Computed values

crystal	case	theory	remark	initial-state chemical shift of the Ga 1s binding energy from its mean in the defect-free film [eV]	initial-state Ga 1s core-level shift (CLS) from the same atom's binding energy in the pristine structure [eV]
amorphous InGaZnO4 of low density (4.75 g/cm³)	Ga atom (neighbours O at 1.83, 1.88 and 1.93 Å; H at 1.53 Å; nearest metal In at 2.99 Å; 1.53 Å from the defect) at an O vacancy holding two H (charge 0; as two H on metals; the missing O was bonded to 1 In, 1 Ga and 1 Zn; nearest metals Ga at 2.0 Å, Zn at 2.2 Å, In at 2.2 Å, Ga at 3.0 Å and Zn at 3.7 Å)	r2SCAN	not checked against measurements; a learned potential made the glass; with the core hole its sign may differ	-0.08	-0.18
amorphous ternary oxide containing indium and gallium in a mole ratio of 1 to 1	Ga atom (bonded to 4 O; 3.54 Å from the defect) at an O vacancy holding one H (charge +1; as H on metal; the missing O was bonded to 3 In; nearest metals In at 2.0 Å, In at 2.2 Å, In at 2.5 Å, Ga at 3.4 Å and In at 3.4 Å)	r2SCAN	not checked against measurements; a learned potential made the glass; without the cell's charged background, about 0.2 eV higher per unit of positive charge; with the core hole its sign may differ	0.08	0.26
amorphous ternary oxide containing indium and gallium in a mole ratio of 1 to 2	Ga atom (bonded to 5 O; 3.81 Å from the defect) at an O vacancy (charge +2; the missing O was bonded to 4 Ga; nearest metals Ga at 2.1 Å, Ga at 2.1 Å, Ga at 2.1 Å, Ga at 2.2 Å and Ga at 3.3 Å)	r2SCAN	not checked against measurements; a learned potential made the glass; without the cell's charged background, about 0.2 eV higher per unit of positive charge; with the core hole its sign may differ	0.23	0.24
amorphous In-Ga-Zn-O (In:Ga:Zn = 1:2:1)	Ga atom (bonded to 4 O; 3.20 Å from the defect) at interstitial H (charge +1; as a hydroxyl; nearest metals In at 2.7 Å, Ga at 2.9 Å, In at 2.9 Å, Ga at 3.2 Å and Ga at 3.3 Å)	r2SCAN	not checked against measurements; a learned potential made the glass; includes a lasting rearrangement of the glass; without the cell's charged background, about 0.2 eV higher per unit of positive charge; with the core hole its sign may differ	0.29	-0.01
amorphous Ga2O3	Ga atom (bonded to 6 O; 3.98 Å from the defect) at interstitial H (charge +1; as a hydroxyl; nearest metals Ga at 2.4 Å, Ga at 2.5 Å, Ga at 2.7 Å, Ga at 3.1 Å and Ga at 3.3 Å)	r2SCAN	not checked against measurements; a learned potential made the glass; includes a lasting rearrangement of the glass; without the cell's charged background, about 0.2 eV higher per unit of positive charge; with the core hole its sign may differ	-0.22	0.00
amorphous ternary oxide containing indium and gallium in a mole ratio of 3 to 1	Ga atom (bonded to 5 O; 3.79 Å from the defect) at an O vacancy (charge +2; the missing O was bonded to 2 In and 1 Ga; nearest metals In at 2.1 Å, Ga at 2.4 Å, In at 2.8 Å, In at 3.1 Å and In at 3.5 Å)	r2SCAN	not checked against measurements; a learned potential made the glass; includes a lasting rearrangement of the glass; without the cell's charged background, about 0.2 eV higher per unit of positive charge; with the core hole its sign may differ	-0.06	0.29
amorphous In-Ga-Zn-O (In:Ga:Zn = 2:1:1)	Ga atom (neighbours O at 1.83, 1.86 and 1.95 Å; H at 1.57 Å; nearest metal In at 3.02 Å; 1.57 Å from the defect) at interstitial H (charge -1; as H on metal; nearest metals Ga at 1.6 Å, Zn at 2.4 Å, In at 2.7 Å, In at 3.3 Å and In at 3.3 Å)	r2SCAN	not checked against measurements; a learned potential made the glass; usually not the lowest form at this charge; without the cell's charged background, about 0.2 eV higher per unit of positive charge; with the core hole its sign may differ	0.06	-0.10
amorphous In-Ga-Zn-O (In:Ga:Zn = 1:3:2)	Ga atom (bonded to 5 O; to 4 O without the defect; 3.84 Å from the defect) at an O vacancy holding one H (charge -1; as H on metal; the missing O was bonded to 1 In, 1 Ga and 1 Zn; nearest metals Zn at 1.8 Å, In at 2.3 Å, Ga at 2.8 Å, Zn at 3.2 Å and Ga at 3.5 Å)	r2SCAN	not checked against measurements; a learned potential made the glass; metals trap two of the electrons, and in HSE06 such forms are almost never as stable as charge +1; includes a lasting rearrangement of the glass; without the cell's charged background, about 0.2 eV higher per unit of positive charge; with the core hole its sign may differ	-0.21	-0.09
amorphous In-Ga-Zn-O (In:Ga:Zn = 1:4:1)	Ga atom (bonded to 5 O; 3.29 Å from the defect) at interstitial H (charge -1; as a hydroxyl; nearest metals Ga at 2.4 Å, Ga at 2.5 Å, Ga at 2.9 Å, In at 3.1 Å and Ga at 3.3 Å)	r2SCAN	not checked against measurements; a learned potential made the glass; metals trap two of the electrons, and in HSE06 such forms are almost never as stable as charge +1; without the cell's charged background, about 0.2 eV higher per unit of positive charge; with the core hole its sign may differ	0.19	0.22
amorphous ternary oxide containing gallium and zinc in a mole ratio of 2 to 1	Ga atom (bonded to 4 O; 2.41 Å from the defect) at an O vacancy holding one H (charge +1; as H on metal; the missing O was bonded to 3 Ga; nearest metals Ga at 1.9 Å, Ga at 2.4 Å, Ga at 2.6 Å, Ga at 3.0 Å and Zn at 3.3 Å)	r2SCAN	not checked against measurements; a learned potential made the glass; includes a lasting rearrangement of the glass; without the cell's charged background, about 0.2 eV higher per unit of positive charge; with the core hole its sign may differ	-0.18	0.13
amorphous In-Ga-Zn-O (In:Ga:Zn = 2:3:1)	Ga atom (bonded to 4 O; 2.98 Å from the defect) at interstitial H (charge -1; as H on metal; nearest metals In at 1.8 Å, Ga at 1.8 Å, Zn at 2.8 Å, Ga at 3.0 Å and In at 3.1 Å)	r2SCAN	not checked against measurements; a learned potential made the glass; usually not the lowest form at this charge; without the cell's charged background, about 0.2 eV higher per unit of positive charge; with the core hole its sign may differ	0.07	-0.23
amorphous ternary oxide containing indium and gallium in a mole ratio of 2 to 1	Ga atom (bonded to 5 O; 3.89 Å from the defect) at an O vacancy holding one H (charge +1; as H on metal; the missing O was bonded to 2 In and 1 Ga; nearest metals In at 2.0 Å, In at 2.1 Å, Ga at 2.8 Å, In at 3.1 Å and Ga at 3.2 Å)	r2SCAN	not checked against measurements; a learned potential made the glass; includes a lasting rearrangement of the glass; without the cell's charged background, about 0.2 eV higher per unit of positive charge; with the core hole its sign may differ	-0.33	0.02